Compound & Space group & System & Method & Remark & Result \\
\hline
monoclinic HfO2 & P21/c & N on O's site next to Ta on Hf's site, on the O site with 3 Hf neighbours at a mean 2.08 Å, net spin 1 μB at charge +3 and 0 μB at charge +2, in a metastable form at charge +3 & HISS & one charge is never the lowest (negative U); the pair isn't bound at some charges; the host also self-traps holes; such values missed their lab check & vertical emission energy for radiative capture of a hole by the defect in charge state +2 0.41 eV; vertical photoionization energy for hole emission from charge state +3 3.31 eV \\
α-quartz SiO$_{2}$ & P3$_{2}$21, #154 & B$_\text{Si}$–Cu$_\text{i}$ center, total spin moment of 1 μB in the -1 charge state and 0 μB in the -2 charge state, with a metastable structure in the -1 charge state & r²SCAN & it has rearranged away from the named sites; one charge is never the lowest (negative U); such energies were too low in their lab check & vertical emission energy for radiative capture of an electron by the defect in charge state -1 1.56 eV; E$_{abs}$ for electron photoemission to the conduction band from q = -2 (vertical) 3.72 eV; vertical emission energy for radiative capture of a hole by the defect in charge state -2 2.89 eV; vertical photoionization energy for hole emission from charge state -1 5.05 eV \\